Computed values

Be2Cd2Se3S (Cm, no. 8) by PBEsol (remark: without LO-TO splitting) => highest zone-center phonon 509 cm-1
scandium hafnium gallium carbide (Sc3HfGa2C2) (P3m1, no. 156) by SevenNet-l3i5 (machine-learned potential) => bulk modulus 96 GPa
molybdenum tungsten oxide (Mo3WO12) (P1, no. 1) by HSE06 => theoretical band gap 2.8 eV
potassium sodium mercury arsenide (K2Na2HgAs2) (R-3m, no. 166) by HSE06 => theoretical smallest direct gap 1.280 eV
GeSbTe3 (P2_1/m, no. 11), under 2 GPa pressure by HSE06 (remark: doubtful) => density of states within about 0.2 eV of the Fermi level 0.467 states/eV per atom
rubidium magnesium phosphide (RbMgP) (P4/nmm, no. 129) by LDA => electron effective mass 0.16 m_e
Sc3SiN (P4/mbm, no. 127) by PBEsol => theoretical band gap 0.0 eV
Al5P2AsN2 (I-4m2, no. 119), under 1.5 GPa pressure by HSE06 => theoretical band gap 1.8 eV
Ni-In-Sn compound Ni2InSn (P6_3/mmc, no. 194) by PBEsol => density of states within about 0.2 eV of the Fermi level 0.352 states/eV per atom, shear modulus (Hill average) 54.23 GPa, Young's modulus (Hill average) 142.8 GPa, elastic constant C11 222.1 GPa, elastic constant C12 103.7 GPa, elastic constant C13 91.33 GPa
Ag2HgGeSe4 (I-4, no. 82) by MS1 => volume 27 Å³/atom
magnesium nickel nitride (Mg2NiN2) (C2/m, no. 12) by M06-SX (remark: doubtful) => theoretical band gap 0.8 eV
V-Au compound V4Au3 (P6/mmm, no. 191) by PET-OMat-S (machine-learned potential) => bulk modulus 146 GPa
Cd3ZnSe3Te (Cm), at 4.5 GPa by PBEsol (remark: without LO-TO splitting) => highest zone-center phonon 224 cm-1
CsRbGeBr4 (I4mm, no. 107), biaxially strained by +2% in the (110) plane by HSE06 => theoretical smallest direct gap 1.720 eV
HgScAu2Si2 (P-6m2), +3% biaxial strain in the (0001) plane by M06-SX => theoretical band gap 0.0 eV
Tl2PbGeBr6 (R3, no. 146) by r2SCAN => lowest optical phonon at the zone centre (negative if imaginary) 28.31 cm⁻¹, mean electronic relative permittivity 4.634, long-wavelength refractive index (mean over directions) 2.153
TiSi4C5 (P3m1, no. 156) by PBEsol => elastic constant C33 436.0 GPa, elastic constant C44 51.48 GPa, Poisson's ratio (Hill average) 0.288, longitudinal speed of sound in a polycrystal 10.11 km/s, transverse speed of sound in a polycrystal 5.520 km/s, elastic Debye temperature 828.4 K
PbHg4Te3Se2 (C2/m, no. 12) by PET-MAD-S 1.6 (machine-learned potential) => formation energy -0.2 eV/atom
CdPb3S3Se (Pmmm) by mBEEF (remark: doubtful: the gap is so narrow that the bands may be inverted) => electron effective mass 0.28 m_e
BeCdGeO4 (I-4, no. 82) by PBEsol => electron effective mass 0.31 m_e
titanium zinc carbide (Ti6Zn2C) (P-62m, no. 189) by r²SCAN+SOC => formation energy -0.3 eV/atom
Mo3Cr (Immm), +1% biaxial strain in the (001) plane by PBEsol => volume 15 Å³/atom
Cr-Mn-Al compound Cr2Mn3Al (P4/mmm, no. 123) by HSE06 => theoretical band gap 0.0 eV
Hf-Cu-Sn compound HfCuSn (P-6m2, no. 187) by PBEsol => volume 18 Å³/atom
Zn2SSe (P3m1, no. 156), +2.25% uniaxial deformation along [0001] by PBE0 => theoretical band gap 3.2 eV
niobium oxide (NbO) (Pm-3m, no. 221), under 10 GPa pressure by r2SCAN => density of states within about 0.2 eV of the Fermi level 0.328 states/eV per atom, Drude plasma energy (mean over directions) 5.557 eV, resistivity times mean free path, ρλ (mean over directions) 10.89 10⁻¹⁶ Ω m²
Li2PbGeS4 (I-42m, no. 121), +2.4% uniaxial deformation along [001] by DD-r²SCANH => theoretical band gap 3.4 eV [measured: unstrained Li2PbGeS4 (tetragonal, I-42m): band gap 2.41 eV]
Sb4Se4BrCl3 (P3m1, no. 156) by r²SCAN+D3(BJ) => formation energy -0.6 eV/atom
CoNiW2P4 (P-3m1) by PBEsol => resistivity at 300 K 32 μΩ cm
BiSeO (I4/mmm) by MACE-MPA-0 (machine-learned potential) => lowest optical phonon at the zone centre (negative if imaginary) 41.97 cm⁻¹
BeAg2SiS4 (I-4, no. 82) by PET-OMat-S (machine-learned potential) => volume 19 Å³/atom
yttrium zirconium arsenide (YZrAs) (P4/nmm, no. 129) by PBEsol => formation energy -1.1 eV/atom